{"compound": "K2TlAsCl6", "space_group": "R3, no. 146", "system": "-0.8% equibiaxial strain in (11-20)", "method": "optB88-vdW", "volume [Å³/atom]": 31.1}
{"compound": "BaPbSO6", "space_group": "P312", "method": "PBEsol", "static permittivity": 15.9}
{"compound": "HfAgCu", "space_group": "I4mm", "method": "BEEF-vdW", "density of states within about 0.2 eV of the Fermi level [states/eV per atom]": 0.613, "mean Fermi velocity [10⁵ m/s]": 2.704, "shear modulus (Hill average) [GPa]": 27.98, "Young's modulus (Hill average) [GPa]": 77.75, "elastic constant C11 [GPa]": 127.5, "elastic constant C12 [GPa]": 123.5}
{"compound": "Te2As2Se", "space_group": "R-3m", "method": "SCAN", "mean electron mass [m_e]": 0.09}
{"compound": "ordered Cd0.75Hg0.25S0.75Se0.25", "space_group": "R3m, no. 160", "method": "PET-OMat-S (machine-learned potential)", "remark": "without LO-TO splitting", "top optical phonon [cm-1]": 259}
{"compound": "ordered In0.2Al0.8As0.6P0.4", "space_group": "Imm2, no. 44", "method": "PET-OMAD-S (machine-learned potential)", "bulk modulus [GPa]": 70}
{"compound": "Cu2ZnI3Cl", "space_group": "Cm", "method": "LDA", "calculated band gap [eV]": 1.60}
{"compound": "silver sodium lanthanum iodide (AgNa2LaI6)", "space_group": "R3, no. 146", "method": "PBEsol", "elastic constant C33 [GPa]": 29.14, "elastic constant C44 [GPa]": 6.05, "Poisson's ratio (Hill average)": 0.373, "longitudinal speed of sound in a polycrystal [km/s]": 2.380, "transverse speed of sound in a polycrystal [km/s]": 1.071, "elastic Debye temperature [K]": 107.4}
{"compound": "ordered Sn0.125Ge0.625Si0.25", "space_group": "Cmm2, no. 35", "system": "under biaxial strain of +4.5% in the (001) plane, other dimensions fixed", "method": "vdW-DF2", "calculated band gap [eV]": 0.00}
{"compound": "Sc-Zr-Ga compound ScZr4Ga", "space_group": "Cmmm, no. 65", "method": "HSE12s", "density of states within about 0.2 eV of the Fermi level [states/eV per atom]": 0.683}
{"compound": "Ti-Pd-Al compound TiPdAl5", "space_group": "P4/mmm, no. 123", "method": "PBEsol", "calculated band gap [eV]": 0.00}
{"compound": "Mn3Pb", "space_group": "P63/mmc", "method": "LDA", "density of states within about 0.2 eV of the Fermi level [states/eV per atom]": 1.211, "spin polarisation near the Fermi level [%]": 15.38, "largest spin moment on one atom [μB]": 1.795}